Calculated properties

Within PBEsol ΔSCF on r²SCAN+rVV10 geometries, an F atom (in F4Ta; bonded to Ta; one of 2 alike) of reacted TaF5 (split into F4Ta (on Hf and O) and F (on Hf)) on clean (-111)-oriented monoclinic HfO2 surface (at a coverage of 0.76/nm²) (remark: its lab check passed, but had no case like this; other products may be lower) is found to have a F 1s core-level binding energy (CLBE, from the surface's pre-adsorption vacuum level, aligned to one measured peak) of 690.00 eV.
Within HSE06 on r²SCAN geometries, 4H-SiC (P63mc) with Cd on 2.78% of the C sites (1.3×10²¹ cm⁻³) (periodic array of neutral dopants, site beside 4 Si (hexagonal), at the undoped r2SCAN lattice, site symmetry 3m, no spin-orbit coupling) (remark: not checked against measurements; another form is close in energy, and other methods may prefer it) is found to have a band velocity ratio to the undoped crystal, valence band, unfolded from the dopant superlattice, at the one-hole-per-dopant level of 0.91, an unfolded valence-band spectral weight retained at the filling level for one hole per dopant atom of 77 %, a cadmium share of the valence band at the level one hole per dopant would reach of 0.3 % and a share of the band on the replaced atom before doping, valence band, at the level that one hole per dopant would reach of 2.1 %.
A surface O atom (bonded to H and 3 La; donating an H bond to O; 0.1 Å below the adsorbate-free surface's top heavy atom) beside the adsorbed product of the step O-H* + O-Hf(C5H5)(NMe2)2* → (O)2Hf(C5H5)(NMe2)* + HNMe2 (earlier: HfCp(NMe2)3 binds at O-H and loses NMe2 as HNMe2) on hydroxylated (0001) surface of hexagonal La2O3 with 10.0 OH groups per nm² (at a coverage of 0.83/nm²) was studied in r²SCAN on r²SCAN+rVV10 geometries (remark: one of several forms of this termination; the surface is metastable, as it has a lower form; the product may have lower forms), where its Bader effective charge of oxygen in the ground state equals -1.35 e.
Within DFT (LDA), P21/c HfO2 with 6.25% of the cations replaced by La, charge-balanced by O vacancies at 1.56% site concentration (in-plane lattice fixed to the polar phase's (001) plane at +1% biaxial strain, most stable orientation of this phase, one Hf30La2O63 special quasirandom structure) (remark: not checked against measurements) is found to have a film energy relative to the polar orthorhombic phase (Pca2_1) film of -22.6 meV per formula unit.
Fe_2 on Si(111) terminated with 1 ML CH3, counted as one CH3 per top Si atom (adsorption only, no surface reaction) was studied in r²SCAN+rVV10 (remark: this method missed its lab check; an atom lies within the surface; the lowest form lies wholly beneath the top layer; the flat form isn't level), where its energy change on going from the flat-lying to the heaped or upright form equals 1.32 eV.
Al on C's site next to interstitial H in C [Fd-3m] (net spin 0 μB at charge 0 and 1 μB at charge -1) was studied in DFT-r2SCAN (remark: the pair isn't bound at some charges), where its mass-weighted atomic displacement between the relaxed 0 and -1 charge states equals 2.69 amu^½ Å and its maximum atomic displacement between charge states 0 and -1 equals 1.09 Å.
Within rev-vdW-DF2, the transition state for diffusion of Si into the N-terminated ε-TaN(10-11) surface (1.2 Si nm⁻², linking the most stable surface site with the most stable site at a depth of 2.15–4.3 Å) (remark: the saddle leads to a state with a displaced host atom) is found to have a smaller of the two silicon normal-mode frequencies transverse to the reaction path with the host immobilized of 419 cm^-1 and a Si local vibrational mode (LVM) frequency, higher of two normal to the migration path, host frozen of 600 cm^-1.
Within HISS, Vac_N–Zn_Ga in wurtzite GaN [P63mc] (spin magnetic moments of 1 and 0 μB in charge states +1 and 0, respectively) (remark: one charge is never the lowest (negative U); such barriers missed their lab check, and real ones can be far lower) is found to have a classical electron-capture energy barrier from the crossing of the configuration-coordinate curves, initial charge +1 of 0.76 eV, a Marcus activation energy for electron capture by the defect in charge state +1 of 0.73 eV, a classical hole capture barrier at charge 0 from the configuration coordinate diagram of 0.04 eV and a Marcus barrier for hole capture in charge state 0 of 0.03 eV.
Within PBE0-D3(BJ)//ωB97X-D3(BJ), the product complex of the gas-phase protolysis Ta((CH3)3CN)(N(CH3)2)3 + HI → Ta((CH3)3CN)(N(CH3)2)2I + HN(CH3)2 (in the singlet electronic state) (remark: not checked against measurements) is found to have an enthalpy change from the free reactants at 298 K of -152.5 kJ mol⁻¹.
Within r²SCAN-D4//ωB97X-D3(BJ), the reaction Fe(CO)3(PF3)(g) + e⁻ → Fe(CO)2(PF3)⁻(g) + CO(g) (remark: not checked against measurements; the double hybrid and the other functionals disagree; a ground state's spin is unsure) is found to have a thermochemical onset at 0 K of -0.24 eV.
Within DFT-PBEsol, a single W adatom on a single pseudomorphic layer of Ru on Ir(111) (remark: not checked against measurements; the added element's arrangement is assumed) is found to have an Ea for hopping along the fast-diffusion direction of 0.639 eV.
Within DFT-r2SCAN, diffusion of magnesium along the Σ3 (112)[1-10] symmetrical tilt grain boundary in face-centered cubic copper (remark: this method missed its lab check) is found to have a migration energy of the substitutional magnesium–copper vacancy complex along [1-10] of 0.56 eV, a migration energy of the substitutional magnesium–copper vacancy complex along [11-1] of 1.06 eV, a Mg interstitial(cy) migration barrier along [1-10] of 0.72 eV and a Mg interstitial(cy) migration barrier along [11-1] of 0.98 eV.
Within HSE06 on r²SCAN geometries, interstitial Ge in amorphous SiOCN containing 11% H (0 charge state, average over supercells) (remark: not checked against measurements; the glass is a bond-switching model; a lower path may be missing) is found to have a migration barrier over 10 Å from the lowest-energy site of 2.76 eV.
Ag on Zn's site next to Li on Zn's site in wurtzite ZnO [P63mc] (charge -1, spin 1/2, about Cs symmetry, nucleus: O with 3 Zn at 1.94 to 1.95 Å and 1 Ag at 2.31 Å, 2.31 Å from the atom with the most spin, mean of 2 alike) was studied in PBEsol on HSE06 geometries, where its isotropic hyperfine interaction with the oxygen-17 nucleus equals -18.8 MHz, its anisotropic ¹⁷O hyperfine coupling constant b (A∥ = a + 2b) equals -13.5 MHz and its Voronoi spin population of the atom equals 0.084 electrons.
A Ga atom (bonded to 4 O at 1.83 to 1.87 Å) in indium gallium oxide (amorphous, 1 In per 2 Ga) (pristine structure from quench run 5) was studied in LAK on r²SCAN geometries (remark: such values missed their lab check; a learned potential made the glass), where its C_Q(⁷¹Ga) equals 26.3 MHz.
Within r²SCAN+rVV10, the reaction AsH2C(CH3)3(g) → AsHC(CH3)3* + H* (dissociative adsorption; AsHC(CH3)3 goes to the In atom and H to the P atom) at two top atoms that face each other across a trough (bare In and bare P) on clean InP(110) slab (1.47 nm² supercell) (remark: its k-points omit Γ, so the gap may be too wide) is found to have a vacuum-aligned highest occupied eigenvalue of the initial slab of -5.61 eV and a lowest unoccupied eigenvalue of the slab prior to the step (E_vac = 0) of -3.66 eV.